DFT results

When the point defect Ca_Au in Au (Fm-3m, #225) (with 3.7% calcium) is calculated with optB88-vdW, the density of states within about 0.4 eV of the Fermi energy is 0.305 states/eV per atom.
We ran HSE06 on a neutral Sc vacancy in ScTiO (P4/nmm) (24-atom cell) and found that its density of states within about 0.4 eV of the Fermi energy is 0.424 states/eV per atom.
We ran BLYP on Ir3Cr (Pm-3m, #221) and found that its net magnetization is 0.31 μB per atom.
We ran PET-MAD-S 1.6 (machine-learned potential) on the neutral point defect V_N (site 4 of 5) in W5Ta3C3N5 (Pm, #6) (32-atom supercell, elemental reference states) (remark: doubtful: it relaxed to a cell whose proportions differ from the given one's by over 8%) and found that its formation enthalpy is 0.87 eV.
When YAgAl (P3m1) is calculated with r2SCAN, the lattice constant a is 4.608 Å and the unit cell dimension c is 7.051 Å.
We ran PBEsol on the neutral point defect S_i in La6GeAs3S2 (P-1, #2) (simulation box of 36 atoms) and found that its density of states within about 0.4 eV of the Fermi energy is 0.329 states/eV per atom.
When Sr4SbAsBr2 (P21/m, #11) is calculated with MACE-MPA-0 (machine-learned potential), the formation energy from the elements is -1.58 eV per atom.
When Ni2PtFe (100) (I4/mmm, #139) (slab thickness = 5.5 Å) is calculated with PBEsol, the density of states within about 0.2 eV of the Fermi energy is 1.129 states/eV per atom, the spin polarization near EF is -59.05 % and the largest single-site spin moment (m_max) is 3.138 Bohr magnetons.
We ran PBE0 on Cd3S2Se (R3, #146) and found that its calculated largest eigenvalue gap in the neighborhood of the Fermi level is 2.578 eV and its calculated E_LUMO − E_HOMO is 2.578 eV.
When AlMn (100) (Pmma, #51) (slab thickness = 14.9 Å) is calculated with HSE06 (remark: doubtful), the WF is 4.69 eV.
We ran LDA on InSiO3 (11-20) (P-31m, #162) (slab thickness = 7.1 Å) (remark: doubtful: it includes the strain energy of another functional's geometry) and found that its surface energy per unit area is 1.29 J/m².
We ran r2SCAN on a sheet of TaWS3Se (remark: doubtful) and found that its WF is 5.68 eV.
When the (10-10) surface of Ba3FeSb2O6 (P-3m1) (15.0 Å film) is calculated with PBEsol (remark: not the ground state), the WF is 3.06 eV.
We ran r2SCAN on a neutral Ti vacancy in Zr2TiMoC4 (C2/m) (32-atom cell, from the pure elements) and found that its formation enthalpy is 6.87 eV.
When LaYPd2In4 (Amm2) is calculated with HSE06 (remark: doubtful: it includes the strain energy of another functional's geometry), the formation energy from the elements is -0.83 eV per atom.
When ordered In0.8Al0.2As (I-4, #82) is calculated with MACE-MPA-0+D3(BJ) (machine-learned potential), the elastic stiffness c44 is 35.30 GPa, the ν (Hill average) is 0.336, the theoretical Vickers hardness (Hv, empirical model) is 3.461 GPa, the isotropic aggregate VP is 4.215 km/s, the transverse sound velocity vt of the polycrystalline aggregate is 2.095 km/s and the Debye temperature from elastic constants is 232.2 K.
We ran N12 on the neutral point defect W_Pd (site 1 of 5) in Sn3Pd12W (P4/mmm, #123) (simulation box of 32 atoms) and found that its density of states within about 0.4 eV of the Fermi energy is 0.542 states/eV per atom.
We ran vdW-DF2 on CsRb2TcO4 (I-42m) (remark: doubtful: it includes the strain energy of another functional's geometry) and found that its enthalpy of mixing ΔH_mix from the I-42m end members Cs3TcO4 and Rb3TcO4 is -10.63 meV atom⁻¹.
When Hf5MgN6 (010) (C2/m, #12) (slab thickness = 4.7 Å) is calculated with r2SCAN, the mean nearest-neighbor separation is 2.190 Å, the vertical distance between the film's topmost and bottommost nuclei is 3.081 Å and the shortest interatomic distance is 2.165 Å.
When AlFe (110) (Imma, #74) (slab thickness = 9.6 Å) is calculated with LDA, the density of states within about 0.2 eV of the Fermi energy is 0.946 states/eV per atom, the spin polarization near EF is -47.88 % and the largest single-site spin moment (m_max) is 2.253 Bohr magnetons.
We ran r2SCAN on the point defect Te_Cl in a sheet of Sn2MnO2Cl2 (substitution level 1/10) (remark: not the ground state) and found that its IP is 5.02 eV.
When KCdFBrCl (Pm) is calculated with PBEsol, the enthalpy of mixing ΔH_mix from the P21/m end members KCdFCl2 and KCdFBr2 is 2.034 meV atom⁻¹.
We ran HSE06 on the neutral point defect V_S (site 2 of 3) in a sheet of Bi5SbS3Te6 (30-atom supercell, elemental reference states) (remark: doubtful: it includes the strain energy of another functional's geometry) and found that its formation enthalpy is 1.14 eV.
When Mg2La3Pt2AuIn (Amm2) is calculated with MACE-MPA-0 (machine-learned potential), the formation energy from the elements is -0.88 eV per atom.
We ran AM05 on the neutral point defect V_Al (10-fold site) in Al9Ni2Sr (P6/mmm, #191) (24-atom supercell, elemental reference states) (remark: doubtful: it includes the strain energy of another functional's geometry) and found that its formation enthalpy is 1.28 eV.
We ran optPBE-vdW on Ru2Pt2NiAl5 (P4/mmm) (remark: doubtful) and found that its density of states within about 0.2 eV of the Fermi energy is 0.404 states/eV per atom.
We ran PBEsol on Ge substituting for Pb (site 4 of 4) in Pb4Sn2S3Se3 (P1) (1 in 8) and found that its lattice constant a is 4.194 Å, its lattice parameter b is 7.239 Å, its unit cell dimension c is 11.08 Å, its ⟨d⟩ from the doped site to its 6 NNs is 2.852 Å and its relative change in volume per atom is -1.608 %.
We ran r2SCAN on Co5Ru7 (P3m1, #156) (remark: not the ground state) and found that its lattice constant a is 2.652 Å and its unit cell dimension c is 24.73 Å.
When ZnTe (100) (P42/mnm, #136) (slab thickness = 7.4 Å) is calculated with r2SCAN+SOC, the calculated minimum direct energy gap is 0.966 eV. When bulk ZnTe (cubic, F-43m) is measured, the band gap is 2.2 eV (298 K).
We ran HSE06 on the point defect Y_Ba in Bi3Ba4KO (Fmmm, #69) (substitution level 1/16) (remark: doubtful: a missing or small moment may come from starting with too little spin, or none) and found that its substitution energy E_sub is 0.50 eV.
When the point defect H_O in γ-Ni2SiO4 (with 3.12% hydrogen) is calculated with HSE06, the lattice constant a is 8.060 Å, the average nearest-neighbor distance at the doped site is 1.474 Å and the relative change in volume per atom is 0.446 %.
When Ge3Si3N8 (Cc) is calculated with HSE06 (remark: doubtful), the hole conductivity effective mass (directional harmonic mean) is 1.230 m0.